r2SCAN meta-GGA run on BiIrO4 (C2/c) finished: mean on site force constant (Bi) = 177 N/m, mean on site force constant (Ir) = 604 N/m, mean on site force constant (O) = 202 N/m
r2SCAN meta-GGA run on Ba2AlSbO6 (Fm-3m) finished: mean on site force constant (Ba) = 164 N/m, mean on site force constant (Al) = 179 N/m, mean on site force constant (Sb) = 536 N/m, mean on site force constant (O) = 177 N/m
r2SCAN+U run on Ni4Ta2O9 (P-3c1) finished: mean on site force constant (Ni) = 184 N/m, mean on site force constant (Ta) = 525 N/m, mean on site force constant (O) = 224 N/m
r2SCAN+U run on SrNiTeO6 (P312) finished: mean on site force constant (Sr) = 102 N/m, mean on site force constant (Ni) = 572 N/m, mean on site force constant (Te) = 719 N/m, mean on site force constant (O) = 246 N/m
r2SCAN+rVV10 run on CsCuS4 (P212121) finished: mean on site force constant (Cs) = 32 N/m, mean on site force constant (Cu) = 81 N/m, mean on site force constant (S) = 139 N/m
r2SCAN+U run on ZnMn2F6 (P42/mnm) finished: mean on site force constant (Zn) = 170 N/m, mean on site force constant (Mn) = 164 N/m, mean on site force constant (F) = 97 N/m
r2SCAN+U run on AgZnNiF6 (C2/c) finished: mean on site force constant (Ag) = 181 N/m, mean on site force constant (Zn) = 182 N/m, mean on site force constant (Ni) = 253 N/m, mean on site force constant (F) = 107 N/m
r2SCAN meta-GGA run on RuSiP3O11 (R-3c) finished: mean on site force constant (Ru) = 468 N/m, mean on site force constant (Si) = 788 N/m, mean on site force constant (P) = 986 N/m, mean on site force constant (O) = 395 N/m
r2SCAN+rVV10 run on C14H10HgN6S2 (C2/c) finished: mean on site force constant (Hg) = 108 N/m, mean on site force constant (C) = 802 N/m, mean on site force constant (N) = 599 N/m, mean on site force constant (H) = 230 N/m, mean on site force constant (S) = 219 N/m
r2SCAN+U run on olivine LiNiAsO4 finished: mean on site force constant (Li) = 50 N/m, mean on site force constant (Ni) = 184 N/m, mean on site force constant (As) = 782 N/m, mean on site force constant (O) = 263 N/m
r2SCAN+rVV10 run on zinc metaarsenite (ZnAs2O4) (P21/c) finished: mean on site force constant (Zn) = 172 N/m, mean on site force constant (As) = 388 N/m, mean on site force constant (O) = 234 N/m
r2SCAN meta-GGA run on LaRh3 (R-3m) finished: mean on site force constant (La) = 82 N/m, mean on site force constant (Rh) = 137 N/m
r2SCAN meta-GGA run on PbB2O3F2 (P31m) finished: mean on site force constant (Pb) = 105 N/m, mean on site force constant (B) = 502 N/m, mean on site force constant (O) = 396 N/m, mean on site force constant (F) = 184 N/m
r2SCAN meta-GGA run on Ca3(BO3)P (P63/mmc) finished: mean on site force constant (Ca) = 105 N/m, mean on site force constant (B) = 655 N/m, mean on site force constant (P) = 74 N/m, mean on site force constant (O) = 321 N/m
r2SCAN meta-GGA run on PrCuS2 (P21/c) finished: mean on site force constant (Pr) = 127 N/m, mean on site force constant (Cu) = 52 N/m, mean on site force constant (S) = 112 N/m
r2SCAN meta-GGA run on samarium oxysulfide (Sm2O2S) (P-3m1) finished: mean on site force constant (Sm) = 213 N/m, mean on site force constant (O) = 160 N/m, mean on site force constant (S) = 110 N/m
r2SCAN+rVV10 run on strontium trisulfide (SrS3) (Aea2) finished: mean on site force constant (Sr) = 75 N/m, mean on site force constant (S) = 136 N/m
r2SCAN+rVV10 run on RbVP2S7 (C2) finished: mean on site force constant (Rb) = 21 N/m, mean on site force constant (V) = 158 N/m, mean on site force constant (P) = 366 N/m, mean on site force constant (S) = 158 N/m
r2SCAN meta-GGA run on InAl11O17 (P63/mmc) finished: mean on site force constant (In) = 26 N/m, mean on site force constant (Al) = 380 N/m, mean on site force constant (O) = 297 N/m
r2SCAN meta-GGA run on Sr3Gd4O9 (R3) finished: mean on site force constant (Sr) = 110 N/m, mean on site force constant (Gd) = 244 N/m, mean on site force constant (O) = 128 N/m
r2SCAN meta-GGA run on ZrSe2 (P21/m) finished: mean on site force constant (Zr) = 157 N/m, mean on site force constant (Se) = 117 N/m
r2SCAN meta-GGA run on BaI2·2H2O (C2/c) finished: mean on site force constant (Ba) = 59 N/m, mean on site force constant (O) = 549 N/m, mean on site force constant (H) = 266 N/m, mean on site force constant (I) = 35 N/m
r2SCAN+rVV10 run on Na8As2Se (C2/m) finished: mean on site force constant (Na) = 34 N/m, mean on site force constant (As) = 64 N/m, mean on site force constant (Se) = 54 N/m
r2SCAN meta-GGA run on antiperovskite Gd3AlC finished: mean on site force constant (Gd) = 102 N/m, mean on site force constant (Al) = 48 N/m, mean on site force constant (C) = 110 N/m
r2SCAN meta-GGA run on palladium(II) disulfate (PdS2O7) (P21/c) finished: mean on site force constant (Pd) = 183 N/m, mean on site force constant (S) = 1189 N/m, mean on site force constant (O) = 377 N/m
r2SCAN+U run on BaMo3(BO3)4 (C2) finished: mean on site force constant (Ba) = 143 N/m, mean on site force constant (Mo) = 385 N/m, mean on site force constant (B) = 595 N/m, mean on site force constant (O) = 330 N/m
r2SCAN meta-GGA run on double perovskite Ca2LuNbO6 finished: mean on site force constant (Ca) = 119 N/m, mean on site force constant (Lu) = 264 N/m, mean on site force constant (Nb) = 446 N/m, mean on site force constant (O) = 181 N/m
r2SCAN meta-GGA run on epsilon-Fe5Al8 finished: mean on site force constant (Fe) = 135 N/m, mean on site force constant (Al) = 150 N/m
r2SCAN+rVV10 run on C6H8BKN4 (Cmc21) finished: mean on site force constant (K) = 41 N/m, mean on site force constant (B) = 539 N/m, mean on site force constant (C) = 810 N/m, mean on site force constant (N) = 654 N/m, mean on site force constant (H) = 210 N/m
r2SCAN+U run on Ni2MnTi3(PO4)6 (R3) finished: mean on site force constant (Ni) = 130 N/m, mean on site force constant (Mn) = 193 N/m, mean on site force constant (Ti) = 410 N/m, mean on site force constant (P) = 982 N/m, mean on site force constant (O) = 350 N/m
r2SCAN meta-GGA run on BiScO4 (Cmmm) finished: mean on site force constant (Bi) = 445 N/m, mean on site force constant (Sc) = 218 N/m, mean on site force constant (O) = 185 N/m
r2SCAN meta-GGA run on Zn4O3S (I-42m) finished: mean on site force constant (Zn) = 151 N/m, mean on site force constant (O) = 183 N/m, mean on site force constant (S) = 195 N/m